Calculated properties

[PBEsol] BaIrRhP2 in No. 119: lowest optical phonon at the zone centre (negative if imaginary) = 79.27 cm⁻¹
[PBEsol] TiNi5Cu2 in I4/mmm: lowest optical phonon at the zone centre (negative if imaginary) = 158.2 cm⁻¹